DFT results

Within at 0 K, r2SCAN, dichlorodioxomolybdenum(VI) (Pna2₁, No. 33) is found to have a largest clamped electro-optic coefficient of 8.69 pm/V, a maximum clamped electro-optic figure of merit n³r of 62.8 pm/V and a constant-strain n³r normalised by the permittivity along the field for the most favourable direction of 11.36 pm/V. Within at 0 K, r2SCAN, lanthanum(III) phosphate (I4̄2m, No. 121) is found to have a largest clamped electro-optic coefficient of 2.64 pm/V, a clamped Pockels figure of merit n³r maximised over direction of 14.7 pm/V and a largest clamped electro-optic figure of merit n³r/ε with ε along the field of 1.38 pm/V. RbClO3 (R3m) was studied in at 0 K, r2SCAN, where its largest clamped electro-optic coefficient equals 1.46 pm/V, its largest clamped electro-optic figure of merit n³r/ε with ε along the field equals 1.03 pm/V and its clamped Pockels figure of merit n³r maximised over direction equals 5.6 pm/V. Within at 0 K, r2SCAN, RbBaLaTi₃O₉ (Pmn2₁, No. 31) is found to have a largest clamped electro-optic coefficient of 85.15 pm/V, a clamped Pockels figure of merit n³r maximised over direction of 1074.9 pm/V and a largest clamped electro-optic figure of merit n³r/ε with ε along the field of 8.05 pm/V. Within at 0 K, r2SCAN, LaTiVO₆ (Pna2₁, No. 33) is found to have a largest clamped electro-optic coefficient of 14.61 pm/V, a clamped Pockels figure of merit n³r maximised over direction of 188.9 pm/V and a largest clamped electro-optic figure of merit n³r/ε with ε along the field of 9.32 pm/V. gallium monophosphide was studied in at 0 K, r2SCAN, where its largest clamped electro-optic coefficient equals 1.61 pm/V, its clamped Pockels figure of merit n³r maximised over direction equals 46.2 pm/V and its largest clamped electro-optic figure of merit n³r/ε with ε along the field equals 4.06 pm/V. rhombohedral BiAlO3 (R3c) was studied in at 0 K, r2SCAN, where its largest clamped electro-optic coefficient equals 21.15 pm/V, its maximum clamped electro-optic figure of merit n³r equals 265.6 pm/V and its constant-strain n³r normalised by the permittivity along the field for the most favourable direction equals 6.42 pm/V. NaBaBiF₆ (P3, No. 143) was studied in at 0 K, r2SCAN, where its largest clamped electro-optic coefficient equals 8.40 pm/V, its clamped Pockels figure of merit n³r maximised over direction equals 36.1 pm/V and its largest clamped electro-optic figure of merit n³r/ε with ε along the field equals 2.66 pm/V.